[DFT (r2SCAN)] CrNiRhIr intermetallic (space group #25): interband ε2 (3 eV) = 22, interband ε2 (5 eV) = 6.2
[DFT (r2SCAN)] Ca2PdPt2 intermetallic (space group #71): interband ε2 (0.5 eV) = 60, interband ε2 (0.75 eV) = 33, interband ε2 (1 eV) = 27, interband ε2 (1.25 eV) = 17, interband ε2 (1.5 eV) = 13, interband ε2 (2 eV) = 9.1
[DFT (r2SCAN)] VFePd6 intermetallic (space group #123): interband ε2 (0.5 eV) = 53, interband ε2 (0.75 eV) = 60, interband ε2 (1 eV) = 57, interband ε2 (1.25 eV) = 58, interband ε2 (1.5 eV) = 60, interband ε2 (2 eV) = 29
[DFT (r2SCAN)] La3Ga2 (space group P4/mbm): interband ε2 (0.5 eV) = 61, interband ε2 (0.75 eV) = 57, interband ε2 (1 eV) = 47, interband ε2 (1.25 eV) = 31, interband ε2 (1.5 eV) = 25, interband ε2 (2 eV) = 15
[DFT (r2SCAN)] TaNiPdPt intermetallic (space group #119): interband ε2 (3 eV) = 26, interband ε2 (5 eV) = 9.9
[r2SCAN+rVV10] K2LiTlSb2 (potassium lithium thallium antimonide) (space group #72): interband ε2 (3 eV) = 7.6, interband ε2 (5 eV) = 6.9
[DFT (r2SCAN)] Sc6Sb2AsSe3 (space group #12): interband ε2 (3 eV) = 9.4, interband ε2 (5 eV) = 8.3
[DFT (r2SCAN)] GeAs (space group I4mm): interband ε2 (3 eV) = 22, interband ε2 (5 eV) = 8.9
[r2SCAN+rVV10] Y2AsTe (space group #194): interband ε2 (0.5 eV) = 0.07, interband ε2 (0.75 eV) = 0.47, interband ε2 (1 eV) = 3.0, interband ε2 (1.25 eV) = 5.4, interband ε2 (1.5 eV) = 6.5, interband ε2 (2 eV) = 9.0
[DFT (r2SCAN)] La2PdCu4Ga3 (space group P-4m2): interband ε2 (0.5 eV) = 104, interband ε2 (0.75 eV) = 53, interband ε2 (1 eV) = 30, interband ε2 (1.25 eV) = 25, interband ε2 (1.5 eV) = 19, interband ε2 (2 eV) = 14
[DFT (r2SCAN)] TbRh3B2 (space group P6/mmm): interband ε2 (0.5 eV) = 38, interband ε2 (0.75 eV) = 41, interband ε2 (1 eV) = 27, interband ε2 (1.25 eV) = 26, interband ε2 (1.5 eV) = 28, interband ε2 (2 eV) = 15
[DFT (r2SCAN)] Ti8CuC4 (space group C2/m): interband ε2 (3 eV) = 14, interband ε2 (5 eV) = 9.4